Within DFT-r2SCAN, hexagonal Pd-In-Ga compound PdIn2Ga3 in P63/mmc is found to have a volume of 19.0 Å³/atom.